{"formula": "copper indium gallium selenide (Cu₃In₂GaSe₆)", "sg": "C2, no. 5", "case": "indium vacancy, 2a (0, 0.5, 0)", "xc": "r2SCAN with HSE06 band edges", "remark": "further charges may be stable", "ε(+1/-1) − Ev [eV]": 0.06, "Ec − ε(+1/-1) [eV]": 0.89, "ε(-1/-2) − Ev [eV]": 0.31, "Ec − ε(-1/-2) [eV]": 0.65, "ε(-2/-3) − Ev [eV]": 0.59, "Ec − ε(-2/-3) [eV]": 0.36}
{"formula": "Al2Ge2O7", "sg": "C2/c", "case": "Ga on Ge's site", "xc": "hybrid DFT (HSE06)", "ε(+1/0) − Ev [eV]": 0.71, "donor ionization energy (+1/0) [eV]": 4.91, "acceptor ionization energy (0/-1) [eV]": 1.60, "Ec − ε(0/-1) [eV]": 4.02}